formula  system  functional  remark  result
H interstitial near the interface between HfO2/SiO2 and Si0.75Ge0.25(001) strained to Si  in Si0.75Ge0.25, 0.4 Å from the lower Si0.75Ge0.25(001)/SiO2 interface (no. 4), bonded to 2 Si for q = +1 and 1 Si for q = -1  TASK  one site in one model; a metastable level in HSE06; the same calculation in HSE06 missed its lab check  E(+1/0) − EV, with EV of Si0.75Ge0.25 0.63 eV
interstitial H near SiO2 on Si-strained Si0.75Ge0.25(001)  z = 1.9 Å into a-SiO2 (z = 0 at interface 2), nearest bonded atoms 1 O at q = +1 and 1 Si at q = -1  HISS  one site in one model; a metastable level in HSE06; a lower state of another sort isn't counted; the H stays a proton, with its electrons on the stack's own atoms; its depth differs with its charge; the same calculation in HSE06 missed its lab check  E(0/-1) − EV, with EV of Si0.75Ge0.25 0.72 eV
interstitial H near the interface of fully strained Si0.75Ge0.25 on Si(001)  Si0.75Ge0.25, 1.3 Å from interface 1, bonding to Si: 2 at charge +1, 1 at charge -1  HSE06  one site in one model; its depth differs with its charge; this method missed its lab check  E(+1/-1) − EV, with EV of Si0.75Ge0.25 0.51 eV; Ec − E(+1/-1), Si0.75Ge0.25 0.40 eV; thermodynamic charge-state transition energy (+1/-1) from the top of the silicon valence band 0.77 eV; E_CBM(Si) − ε(+1/-1) 0.35 eV